We ran r2SCAN on V2Ni6Pd (C2/m) and found that its mean V Bader volume is 9.2 Å^3, its mean Ni Bader volume is 11.4 Å^3 and its mean Pd Bader volume is 15.2 Å^3.

When BaPd₄BiAs₂ (P4/mmm, tetragonal) is calculated with r2SCAN, the mean Ba Bader volume is 27.2 Å^3, the mean Pd Bader volume is 20.4 Å^3, the mean Bi Bader volume is 22.9 Å^3 and the mean As Bader volume is 23.5 Å^3.

We ran r2SCAN on SrRuAl₄ (Pmma, orthorhombic) and found that its mean Sr Bader volume is 19.7 Å^3, its mean Ru Bader volume is 39.1 Å^3 and its mean Al Bader volume is 15.5 Å^3.

We ran r2SCAN+rVV10 on C15H15F3N2O2S (P-1) and found that its mean C Bader volume is 8.7 Å^3, its mean H Bader volume is 5.9 Å^3, its mean O Bader volume is 15.2 Å^3, its mean N Bader volume is 13.2 Å^3, its mean S Bader volume is 30.9 Å^3 and its mean F Bader volume is 15.7 Å^3.

We ran r2SCAN on CrAu₁₄Sn (Amm2, orthorhombic) and found that its mean Cr Bader volume is 11.8 Å^3, its mean Au Bader volume is 18.2 Å^3 and its mean Sn Bader volume is 17.2 Å^3.

When Ag₂MnV₂Se₆ (C2/m, monoclinic) is calculated with r2SCAN, the mean Ag Bader volume is 26.9 Å^3, the mean Mn Bader volume is 10.6 Å^3, the mean V Bader volume is 10.5 Å^3 and the mean Se Bader volume is 28.4 Å^3.

When Ba₃In₈Bi₃ (Immm, orthorhombic) is calculated with r2SCAN+rVV10, the mean Ba Bader volume is 29.3 Å^3, the mean In Bader volume is 30.0 Å^3 and the mean Bi Bader volume is 36.2 Å^3.

We ran r2SCAN on NiPd₂Cu (Fm3̄m, cubic) and found that its mean Ni Bader volume is 10.8 Å^3, its mean Pd Bader volume is 15.4 Å^3 and its mean Cu Bader volume is 10.8 Å^3.

When Cs4(HSeO4)2(H3AsO4)(SeO4) (P21) is calculated with r2SCAN, the mean Cs Bader volume is 36.7 Å^3, the mean H Bader volume is 1.4 Å^3, the mean As Bader volume is 8.3 Å^3, the mean Se Bader volume is 8.9 Å^3 and the mean O Bader volume is 18.7 Å^3.

We ran r2SCAN+rVV10 on Ba5P3H (P63/mcm) and found that its mean Ba Bader volume is 28.4 Å^3, its mean P Bader volume is 39.0 Å^3 and its mean H Bader volume is 15.1 Å^3.

We ran r2SCAN on CaInAl (P6̄m2, hexagonal) and found that its mean Ca Bader volume is 14.9 Å^3, its mean In Bader volume is 36.1 Å^3 and its mean Al Bader volume is 23.1 Å^3.

We ran r2SCAN on Ti2NbMo3 (Imma) and found that its mean Ti Bader volume is 10.5 Å^3, its mean Nb Bader volume is 15.2 Å^3 and its mean Mo Bader volume is 20.0 Å^3.

When C6H4AgNO2 (P21/c) is calculated with r2SCAN+rVV10, the mean Ag Bader volume is 22.3 Å^3, the mean C Bader volume is 8.7 Å^3, the mean O Bader volume is 15.5 Å^3, the mean N Bader volume is 12.7 Å^3 and the mean H Bader volume is 5.4 Å^3.

We ran r2SCAN on Zr₄AuC₂P (P6̄m2, hexagonal) and found that its mean Zr Bader volume is 13.0 Å^3, its mean Au Bader volume is 27.0 Å^3, its mean C Bader volume is 15.3 Å^3 and its mean P Bader volume is 21.8 Å^3.

When YMn₄S₈ (R3̄m, rhombohedral) is calculated with r2SCAN, the mean Y Bader volume is 14.6 Å^3, the mean Mn Bader volume is 9.7 Å^3 and the mean S Bader volume is 27.3 Å^3.

When AgBS₂O₈ (P4/ncc, tetragonal) is calculated with r2SCAN, the mean Ag Bader volume is 19.1 Å^3, the mean B Bader volume is 1.1 Å^3, the mean S Bader volume is 3.6 Å^3 and the mean O Bader volume is 13.8 Å^3.

We ran r2SCAN+rVV10 on Rb₂Cd₂PdCl₈ (C2/m, monoclinic) and found that its mean Rb Bader volume is 26.3 Å^3, its mean Cd Bader volume is 17.2 Å^3, its mean Pd Bader volume is 18.7 Å^3 and its mean Cl Bader volume is 28.6 Å^3.

When GaS (Pnnm, orthorhombic) is calculated with r2SCAN, the mean Ga Bader volume is 16.6 Å^3 and the mean S Bader volume is 29.1 Å^3.

We ran r2SCAN on Y₂ScAg (Imm2, orthorhombic) and found that its mean Y Bader volume is 22.0 Å^3, its mean Sc Bader volume is 21.7 Å^3 and its mean Ag Bader volume is 36.1 Å^3.

When Sr₂Ir₂In (Immm, orthorhombic) is calculated with r2SCAN, the mean Sr Bader volume is 19.1 Å^3, the mean Ir Bader volume is 29.9 Å^3 and the mean In Bader volume is 24.6 Å^3.

We ran r2SCAN on Nb₄W₂Ge₃C₃ (C2/c, monoclinic) and found that its mean Nb Bader volume is 12.8 Å^3, its mean W Bader volume is 14.0 Å^3, its mean Ge Bader volume is 18.7 Å^3 and its mean C Bader volume is 10.8 Å^3.

When Rb₂TlAlAs₂ (Ibam, orthorhombic) is calculated with r2SCAN+rVV10, the mean Rb Bader volume is 30.8 Å^3, the mean Tl Bader volume is 30.4 Å^3, the mean Al Bader volume is 8.4 Å^3 and the mean As Bader volume is 42.8 Å^3.

When C₂₀H₁₂Cd₃N₂O₁₂ (P1̄, triclinic) is calculated with r2SCAN+rVV10, the mean N Bader volume is 11.0 Å^3, the mean H Bader volume is 5.0 Å^3, the mean Cd Bader volume is 15.0 Å^3, the mean C Bader volume is 8.2 Å^3 and the mean O Bader volume is 15.3 Å^3.

When Nb₅GaSb₂ (I4/mcm, tetragonal) is calculated with r2SCAN, the mean Nb Bader volume is 16.5 Å^3, the mean Ga Bader volume is 16.9 Å^3 and the mean Sb Bader volume is 23.4 Å^3.